Computed values

Boltzmann equation in PET-MAD, on a structure that the potential relaxed and DFT didn't run on orthorhombic Ba3InAs3 in Pnma, temperature: 300 finished: wave-like tunneling fraction of κL at 300 K from the Boltzmann transport equation with a machine learning potential = 13.90 %, four-phonon scattering fraction for heat-carrying phonons at 300 K (BTE, MLIP) = 8.7 %, Λ at κ_cum/κL = 0.5 (MLP-based phonon BTE, 300 K) = 13.5 nm, a-axis lattice thermal conductivity at 300 K (BTE, machine-learned potential) = 0.60 W/m-K, κ_lat along the b axis at 300 K from the phonon Boltzmann equation with a machine-learned potential = 1.66 W/m-K, κL,c(300 K) from MLIP + phonon BTE = 0.67 W/m-K
Boltzmann equation in PET-MAD, on a structure that the potential relaxed and DFT didn't run on trigonal InSbSi2Te6 in P312, temperature: 300 finished: wave-like tunneling fraction of κL at 300 K from the Boltzmann transport equation with a machine learning potential = 4.29 %, four-phonon scattering fraction for heat-carrying phonons at 300 K (BTE, MLIP) = 4.4 %, Λ at κ_cum/κL = 0.5 (MLP-based phonon BTE, 300 K) = 54.5 nm, a-axis lattice thermal conductivity at 300 K (BTE, machine-learned potential) = 2.74 W/m-K, κ_lat along the b axis at 300 K from the phonon Boltzmann equation with a machine-learned potential = 2.74 W/m-K, κL,c(300 K) from MLIP + phonon BTE = 0.67 W/m-K